Computed values

At the HSE06 hybrid DFT level, Pb3SSeTe (P3m1) shows a theoretical smallest valence-to-conduction band gap at the same k-point of 0.876 eV. At the HSE06@PBE level, K4AlTaCl12 (R-3m) (+1.6% biaxial strain parallel to (10-10)) shows a theoretical smallest valence-to-conduction band gap at the same k-point of 2.889 eV. At the HSE06@PBE level, thortveitite-type indium disilicate (+3% biaxial strain parallel to (100)) shows a theoretical smallest valence-to-conduction band gap at the same k-point of 4.622 eV. At the PBE0 level, Sn2CSi5 (Cmm2) (pressure: 3 GPa) (remark: doubtful: the k-points may have missed a band edge, or a crossing of bands) shows a theoretical smallest valence-to-conduction band gap at the same k-point of 0.431 eV. According to SCAN, In2Al3NP4 (Cm) (+1% biaxial strain in the (010) plane) has a theoretical smallest valence-to-conduction band gap at the same k-point of 0.962 eV. According to LAK, NaBaCeAsO6 (F-43m) (-1.5% biaxial strain parallel to (001)) has a theoretical smallest valence-to-conduction band gap at the same k-point of 2.224 eV. According to PBE0@PBE, a sheet of NbSeSI2 has a theoretical smallest valence-to-conduction band gap at the same k-point of 3.001 eV. According to HSEsol, Ge2CO6 (C2) (constrained to the Si2CO6 lattice) has a theoretical smallest valence-to-conduction band gap at the same k-point of 5.944 eV.